Simulation summary

beta-Ga2O3 in C2/m, Ca on Ga's site next to N on O's site, charge +3, spin 1/2, on the O site with 3 Ga at a mean 1.91 Å and the Ga site with 6 O at a mean 2.00 Å, about C1 symmetry, nucleus: Ga with 3 O at 1.78 to 1.79 Å and 1 N at 2.24 Å, 2.24 Å from the atom with the most spin
functional: r2SCAN on HSE06 geometries
nuclear quadrupole coupling constant (NQCC) of gallium-69: 79.2 MHz
Voronoi atomic spin population ρ: 0.002 electrons

amorphous InGaO_x (In/Ga = 2/1), O atom (bonded to 4 In; 3.97 Å from the defect) at interstitial H (charge +1; as a hydroxyl; nearest metals Ga at 2.5 Å, In at 2.7 Å, In at 2.8 Å, Ga at 3.1 Å and In at 3.1 Å)
functional: r²SCAN
remark: such values missed their lab check; a learned potential made the glass; includes a lasting rearrangement of the glass
¹⁷O NMR quadrupolar coupling parameter C_Q: -3.64 MHz
electric-field-gradient (EFG) asymmetry η: 0.65

amorphous In-Zn oxide (In:Zn = 5:1), In atom (neighbours O at 2.03, 2.06, 2.12, 2.23 and 2.40 Å; nearest metal In at 3.27 Å; 2.74 Å from the defect) at interstitial H (charge +1; as a hydroxyl; nearest metals In at 2.5 Å, In at 2.6 Å, In at 2.7 Å, In at 2.8 Å and In at 3.2 Å)
functional: LAK ΔSCF on r2SCAN geometries
remark: not checked against measurements; a learned potential made the glass; without the cell's charged background, about 0.2 eV higher per unit of positive charge
ΔBE(In 3d) relative to the In mean in the defect-free film: 0.39 eV

*CH3CH2OH → *CH2CH2OH + *H on CH2CHCHCH2*-precovered Ru(0001), 2.0 CH2CHCHCH2* nm⁻², in-plane cell area 1.02 nm²
functional: r2SCAN+rVV10//rev-vdW-DF2
remark: the same calculation in rev-vdW-DF2 missed its lab check on clean surfaces' barriers
forward barrier Ea,fwd, referenced to the adsorbed reactant: 0.76 eV
Ea,rev (from separately adsorbed products): 1.01 eV